Computed values

Y6Zn5Sn in Cmmm was studied in r2SCAN, where its 400–700 nm absorption cross section per volume of a sphere in water in the small-particle limit equals 15 μm²/μm³ and its 700–1350 nm absorption cross section per volume of a sphere in water in the small-particle limit equals 4.4 μm²/μm³.

Within r2SCAN, Sr$_2$PdPt$_4$Ga$_3$ in P$\bar{4}$m2, tetragonal is found to have a 400–700 nm absorption cross section per volume of a sphere in water in the small-particle limit of 21 μm²/μm³ and a 700–1350 nm absorption cross section per volume of a sphere in water in the small-particle limit of 5.4 μm²/μm³.

La$_4$SnSe$_2$S in Imma, orthorhombic was studied in r²SCAN+rVV10, where its 400–700 nm absorption cross section per volume of a sphere in water in the small-particle limit equals 20 μm²/μm³ and its 700–1350 nm absorption cross section per volume of a sphere in water in the small-particle limit equals 14 μm²/μm³.

Y$_2$Ni$_2$Sb in P4/mbm, tetragonal was studied in r2SCAN, where its 400–700 nm absorption cross section per volume of a sphere in water in the small-particle limit equals 17 μm²/μm³ and its 700–1350 nm absorption cross section per volume of a sphere in water in the small-particle limit equals 4.9 μm²/μm³.